Simulation summary

Q: What does HSE06@PBE give for a sulfur-on-selenium substitution (SSe) (site 1 of 7) in WMo₃Se₇Te (P1) (1/14 substitution)?
A: The computed largest spacing between adjacent energy levels near the Fermi level is 1.161 eV and the computed gap between the highest occupied and lowest unoccupied levels is 1.161 eV.